Calculated properties

amorphous In2O3, O atom (neighbours In at 2.07 Å (which has 5 O), In at 2.08 Å (6 O), In at 2.10 Å (5 O); 2.94 Å from the defect) at an O vacancy (charge +2; the missing O was bonded to 3 In; nearest metals In at 2.4 Å, In at 2.6 Å, In at 2.8 Å, In at 3.8 Å and In at 3.9 Å), 1 eV broadening, energy scale calibrated to ZnO's measured peak by r2SCAN with a full core hole (remark: such values missed their lab check; a learned potential made the glass) -> O K-edge absorption onset at a cross section of 0.25 Mb 530.95 eV, E_centroid (O K-edge XAS, 528–548 eV) 538.24 eV, O K-edge NEXAFS peak position (1st of 3) 532.6 eV, O K-edge XAS peak position (peak 2 of 3) 535.7 eV, O K-edge absorption peak energy (3rd of 3 peaks) 539.6 eV
amorphous InGaZnO₄ cooled from the melt at 3 K/ps, hydroxyl's O at interstitial H (charge +1) by LAK with a full core hole on r2SCAN geometries (remark: such values missed their lab check; a learned potential made the glass; most sites include a lasting rearrangement of the glass) -> O K-edge onset (σ = 0.25 Mb, 1 eV broadening, calibrated to expt. ZnO peak, avg. of 15 sites) 533.46 eV, 15-site minimum of the O K-shell photoabsorption threshold Eth (0.25 Mb crossing, 1 eV smearing, calibrated to the experimental ZnO peak position) 532.86 eV, O K-edge onset (σ = 0.25 Mb, 1 eV broadening, calibrated to expt. ZnO peak, max. of 15 sites) 533.93 eV, SD (1σ) of the O K-edge XANES onset energy over 15 sites 0.33 eV, centroid of the O K-edge X-ray absorption spectrum between 528 and 548 eV, broadened by 1 eV, aligned to the experimental peak of ZnO and averaged over 15 sites 539.36 eV, center of gravity of the O K-edge absorption spectrum between 528 and 548 eV (broadened by 1 eV, calibrated against the measured peak of ZnO, lowest of 15 sites) 538.96 eV
amorphous phase of In-Ga-Zn-O with 1:3:2 cation stoichiometry, mean spectrum of 8 random O atoms, quenched, defect-free, sample ID 4, 1 eV broadening applied, energy calibrant: measured ZnO peak by r2SCAN with half a core hole (remark: such values missed their lab check; a learned potential made the glass) -> O K-edge absorption onset at a cross section of 0.25 Mb 532.51 eV, E_centroid (O K-edge XAS, 528–548 eV) 539.15 eV, photon energy at the only peak of the oxygen K-edge X-ray absorption spectrum 538.1 eV
In-Ga-O in the amorphous phase (In:Ga at. ratio 1:1), O atom (neighbours Ga at 1.89 Å (which has 5 O), In at 2.02 Å (6 O), In at 2.19 Å (5 O)), quenched, defect-free, sample ID 1, 1 eV broadening applied, energy calibrant: measured ZnO peak by r2SCAN with half a core hole (remark: such values missed their lab check; a learned potential made the glass) -> O K-edge absorption onset at a cross section of 0.25 Mb 531.34 eV, E_centroid (O K-edge XAS, 528–548 eV) 538.85 eV, O K-edge NEXAFS peak position (1st of 3) 533.8 eV, O K-edge XAS peak position (peak 2 of 3) 540.0 eV, O K-edge absorption peak energy (3rd of 3 peaks) 542.4 eV
amorphous phase of In-Ga-Zn-O with 1:1:2 cation stoichiometry, O atom (neighbours Ga at 1.84 Å (which has 5 O), Zn at 1.98 Å (4 O), In at 2.11 Å (5 O), In at 2.35 Å (6 O)), quenched, defect-free, sample ID 3, 1 eV broadening applied, energy calibrant: measured ZnO peak by LAK with a full core hole on r2SCAN geometries (remark: such values missed their lab check; a learned potential made the glass) -> O K-edge absorption onset at a cross section of 0.25 Mb 532.30 eV, E_centroid (O K-edge XAS, 528–548 eV) 538.77 eV, O K-edge NEXAFS peak position (1st of 2) 535.6 eV, O K-edge XAS peak position (peak 2 of 2) 542.0 eV
a-Ga₂O₃, O atom (neighbours Ga at 1.85 Å (which has 4 O), Ga at 1.85 Å (5 O), Ga at 2.08 Å (6 O)), quenched, defect-free, sample ID 1, 1 eV broadening applied, energy calibrant: measured ZnO peak by LAK with a full core hole on r2SCAN geometries (remark: such values missed their lab check; a learned potential made the glass) -> O K-edge absorption onset at a cross section of 0.25 Mb 532.50 eV, E_centroid (O K-edge XAS, 528–548 eV) 538.69 eV, O K-edge NEXAFS peak position (1st of 3) 534.9 eV, O K-edge XAS peak position (peak 2 of 3) 540.7 eV, O K-edge absorption peak energy (3rd of 3 peaks) 544.8 eV
amorphous phase of In-Ga-Zn-O with 5:1:6 cation stoichiometry, O atom (neighbours In at 2.13 Å (which has 6 O), In at 2.20 Å (6 O), In at 2.25 Å (6 O), In at 2.30 Å (6 O)), defect-free, quenched sample 3, rearranged to a lower-energy structure, broadened by 1 eV, energy axis aligned to the experimental ZnO peak by LAK with a full core hole on r2SCAN geometries (remark: such values missed their lab check; a learned potential made the glass) -> O K-edge absorption onset at a cross section of 0.25 Mb 531.60 eV, E_centroid (O K-edge XAS, 528–548 eV) 537.89 eV, O K-edge NEXAFS peak position (1st of 3) 533.1 eV, O K-edge XAS peak position (peak 2 of 3) 535.5 eV, O K-edge absorption peak energy (3rd of 3 peaks) 537.9 eV
amorphous In-Ga-Zn oxide (In:Ga:Zn = 1:1:4), O atom (of a hydroxyl; neighbours Zn at 1.98 Å (which has 4 O), In at 2.06 Å (5 O); H at 0.985 Å; 0.99 Å from the defect) at interstitial H (charge +1; as a hydroxyl; nearest metals Zn at 2.3 Å, Ga at 2.5 Å, Zn at 2.5 Å, In at 2.6 Å and Zn at 2.9 Å), 1 eV broadening, energy scale calibrated to ZnO's measured peak by r2SCAN with a full core hole (remark: such values missed their lab check; a learned potential made the glass; includes a lasting rearrangement of the glass) -> O K-edge absorption onset at a cross section of 0.25 Mb 532.86 eV, E_centroid (O K-edge XAS, 528–548 eV) 539.42 eV, O K-edge NEXAFS peak position (1st of 2) 535.5 eV, O K-edge XAS peak position (peak 2 of 2) 539.7 eV